Computed values

Compound  Symmetry  System  Method  Result
body-centered cubic Ga  #229  -  r2SCAN  density of states within about 0.2 eV of the Fermi level 0.383 states/eV per atom; energy relative to the Cmce structure 169.3 meV/atom
ordered Mg$_{0.5}$Zn$_{0.5}$S$_{0.5}$Se$_{0.5}$  #156  +3% equibiaxial strain in (0001), other strain components zero  PBE  static dielectric constant 10.1
ordered As$_2$Se$_{0.5}$S$_{0.5}$  #7  pressurized to 3 GPa  LDA  density of states within about 0.4 eV of the Fermi level 0.321 states/eV per atom
ordered W$_{0.5}$Mo$_{0.5}$  #65  ε$_{biax}$ = -3% in the (100) plane  PBE  density of states within about 0.2 eV of the Fermi level 0.542 states/eV per atom; energy relative to the unstrained cell 52.41 meV/atom; mean in-plane stress, positive in tension -17.69 GPa